Calculated properties

Crystal & System & Functional & Remark & Result \\
\hline
an O vacancy near the interface of orthorhombic HfO2(100) on amorphous SiO2 & 0.3 Å into the orthorhombic HfO2 from interface 2, at a site bonded to 2 Hf + 1 Si & HISS & one site in one model; the defect moves or rebonds away from this site; not converged with the cell's size; the same calculation in HSE06 missed its lab check & E(+2/0) − Ev, orthorhombic HfO2 4.51 eV \\
V_O near the orthorhombic HfO2(100)/amorphous Al2O3 interface & 1.3 Å into the amorphous Al2O3 from interface 1, at a site bonded to 3 Al & r2SCAN & one site in one model; a metastable level in HSE06; the same calculation in HSE06 missed its lab check & E(+1/0) − Ev, orthorhombic HfO2 2.62 eV \\